Simulation summary

Formula & Symmetry & Functional & Heat of formation [eV per atom] \\
\hline
LaY$_{2}$Si & P$\bar{3}$m1 & r2SCAN meta-GGA & -0.26 \\